{"formula": "PtCuAl4", "sg": "R-3m, no. 166", "xc": "HSE06", "B0 [GPa]": 114}